Crystal & Symmetry & System & Theory & Remark & Axial ⁹¹Zr hyperfine coupling b (A∥ = a + 2b) [MHz] \\
\hline
ZrHfO$_{4}$ & Pc, monoclinic & ($\mathrm{La_{Zr}}$–$\mathrm{H_{i}}$) defect complex, polar orthorhombic phase, Hf and Zr in alternate (001) planes, charge -1, spin 1/2, about C1 symmetry, nucleus: Zr with 7 O at 2.08 to 2.21 Å, 3.29 Å from the atom with the most spin & PBEsol on HSE06 geometries & hardly checked against measurements for such a metal; this charge is never the stable one; the orbital term is left out, and may be large; the isotropic part lacks core polarization & -5.17 \\
monoclinic ZrO$_{2}$ & P2$_{1}$/c, monoclinic & ($\mathrm{Nb_{Zr}}$–$\mathrm{F_{i}}$) defect complex, charge +1, spin 1/2, about C1 symmetry, nucleus: Zr with 7 O at 2.07 to 2.26 Å, 2.2 Å from the atom with the most spin & HSE06 & a lower, rearranged state exists; the isotropic part lacks core polarization & 0.57 \\
zircon-type ZrSiO$_{4}$ & - & ($\mathrm{H_{i}}$–$\mathrm{H_{i}}$) defect complex, charge -1, spin 1/2, about C1 symmetry, nucleus: Zr with 8 O at 2.15 to 2.30 Å and 2 H at 2.29 to 2.46 Å, 3.63 Å from the atom with the most spin & DD-PBE0 on HSE06 geometries & hardly checked against measurements for such a metal; this charge is never the stable one; the orbital term is left out, and may be large; the isotropic part lacks core polarization & 3.62 \\
wurtzite AlN & - & ($\mathrm{C_{N}}$–$\mathrm{Zr_{Al}}$) defect complex, charge +1, spin 1/2, about C3v symmetry, nucleus: Zr with 3 N at 2.04 Å and 1 C at 2.10 Å, part of the defect, 2.1 Å from the atom with the most spin & DD-PBE0 on HSE06 geometries & the isotropic part lacks core polarization & -22.9 \\
monoclinic HfO$_{2}$ & - & ($\mathrm{Ta_{Hf}}$–$\mathrm{Zr_{Hf}}$) defect complex, charge -1, spin 1, about C1 symmetry, nucleus: Zr with 7 O at 2.06 to 2.29 Å, part of the defect, 3.33 Å from the atom with the most spin & HSE06 & hardly checked against measurements for such a metal; the isotropic part lacks core polarization & 0.89 \\
α-quartz SiO2 & P3221 & Zr on Si's site next to Zr on Si's site, charge -1, spin 1/2, about C1 symmetry, nucleus: Zr with 4 O at 1.97 to 1.99 Å, part of the defect and with the most spin & HSE06 & hardly checked against measurements for such a metal; a lower, rearranged state exists; the orbital term is left out, and may be large; the isotropic part lacks core polarization & -13.0 \\
cubic Y$_{2}$O$_{3}$ & - & ($\mathrm{Zr_{Y}}$–$\mathrm{V_{O}}$) defect complex, charge 0, spin 1/2, on the Y site with 6 O at a mean 2.28 Å, about C1 symmetry, nucleus: Zr with 5 O at 2.08 to 2.32 Å, part of the defect and with the most spin & PBEsol on HSE06 geometries & the isotropic part lacks core polarization & -6.68 \\